{"formula": "C", "sg": "Fd-3m", "case": "interstitial Pd", "xc": "HSE06", "distance from the Pd atom to its nearest neighbour, C (charge +2) [Å]": 1.80, "distance from the Pd atom to its nearest neighbour, C (charge +1) [Å]": 1.79, "distance from the Pd atom to its nearest neighbour, C (charge 0) [Å]": 1.81, "distance from the Pd atom to its nearest neighbour, C (charge -1) [Å]": 1.80, "distance from the Pd atom to its nearest neighbour, C (charge -2) [Å]": 1.80}